First-principles data

Calculations on InBNP in P3m1 (10 GPa) with DFT-HSE06 yield a V/N of 12.9 Å3/atom.
Calculations on MoTaAs2 in Imm2 (biaxial ε_∥ = -1%, (100) plane) with rSCAN yield a V/N of 16.5 Å3/atom.
With PET-OMat-S (machine-learned potential), we obtain for AuNbTiMn in P4mm a V/N of 16.4 Å3/atom.
With DFT-PBEsol, we obtain for ScBiS3 in R3c (-1.6% uniaxial strain along [1-100]) a V/N of 23.2 Å3/atom.
With DFT-PBEsol, we obtain for SrRuRhP2 in I-4m2 a V/N of 17.9 Å3/atom.
With DFT (LDA), we obtain for InTlCs2Te2 in Pm a V/N of 41.6 Å3/atom.
With DFT (LDA), we obtain for ZnIrSc2 in Fm-3m a V/N of 16.4 Å3/atom.
With PET-MAD-S 1.6 (machine-learned potential), we obtain for Ti5NbC3N3 in P4mm a V/N of 10.1 Å3/atom.
Calculations on Ti2MoHfN4 in Pmm2 with DFT-HSE06 yield a V/N of 10.0 Å3/atom.
With r²SCAN+D3(BJ), we obtain for WMoS2Se2 in Cm a V/N of 19.2 Å3/atom.
With DFT-PBEsol, we obtain for Sn2Ni2CaO7 in I4/mmm (remark: not the ground state) a V/N of 11.7 Å3/atom.
Calculations on PtNaPS2O2 in Ima2 with r²SCAN+D3(BJ)-ATM yield a V/N of 21.6 Å3/atom.